formula	symmetry	case	method	remark	principal ¹⁷O hyperfine value (smallest in size) [MHz]	principal ¹⁷O hyperfine value (middle in size) [MHz]	principal ¹⁷O hyperfine value (largest in size) [MHz]	core-polarization part of the isotropic ¹⁷O hyperfine coupling [MHz]
HfO2	Pca21	Sc on Hf's site next to Ta on Hf's site, charge +1, spin 1/2, about C1 symmetry, nucleus: O with 3 Hf at 2.01 to 2.23 Å, 2.57 Å from the atom with the most spin	HSE06 hybrid DFT	the electron may be partly the host's own	0.55	0.83	-42.8	12.2